Simulation summary

Task: estimate the r2SCAN on r2SCAN+rVV10 geometries result for a surface Hf atom (bonded to 6 O, and to F of the adsorbate; 1.9 Å below the adsorbate-free surface's top heavy atom) beside intact adsorbed CF4 on hydroxylated (-111) surface of monoclinic HfO2 with 2.3 terminal and 2.3 bridging OH groups per nm² (coverage 0.76 per nm²).
Answer: Bader atomic charge q(Hf) in the electronic ground state 2.64 e and q_Bader(Hf) with the core hole (hole charge included) 2.78 e